- dipotassium dodecahydrododecaborate [No. 202]: r2SCAN meta-GGA B–H nearest-neighbor distance 1.20 angstrom, K–H nearest-neighbor distance 2.88 angstrom
- La$_{3}$Ni$_{3}$Ge [No. 12]: r2SCAN meta-GGA Ni–Ge nearest-neighbor distance 2.39 angstrom, shortest Ni–Ni distance 2.52 angstrom, La–Ni nearest-neighbor distance 2.90 angstrom
- NpZrN$_{2}$Te [No. 11]: r2SCAN meta-GGA Zr–N nearest-neighbor distance 2.10 angstrom, Np–N nearest-neighbor distance 2.23 angstrom, Zr–Te nearest-neighbor distance 3.06 angstrom
- PtInGa2 [Cmcm]: r2SCAN meta-GGA Pt–In nearest-neighbor distance 2.65 angstrom, shortest Ga–Ga distance 2.66 angstrom
- SrMg$_{2}$BiSb [No. 156]: r2SCAN+rVV10 Mg–Sb nearest-neighbor distance 2.89 angstrom, Mg–Bi nearest-neighbor distance 2.91 angstrom, Sr–Sb nearest-neighbor distance 3.39 angstrom
- K$_{2}$Au$_{2}$SnS$_{4}$ [No. 2]: r2SCAN+rVV10 Au–S nearest-neighbor distance 2.30 angstrom, Sn–S nearest-neighbor distance 2.40 angstrom, K–S nearest-neighbor distance 3.17 angstrom
- La$_{2}$ScMgO [No. 123]: r2SCAN meta-GGA Sc–O nearest-neighbor distance 2.09 angstrom, La–O nearest-neighbor distance 2.70 angstrom, La–Mg nearest-neighbor distance 3.41 angstrom
- SrNi$_{4}$Cu$_{8}$ [No. 139]: r2SCAN meta-GGA shortest Ni–Ni distance 2.37 angstrom, Ni–Cu nearest-neighbor distance 2.42 angstrom, shortest Cu–Cu distance 2.46 angstrom, Sr–Cu nearest-neighbor distance 2.98 angstrom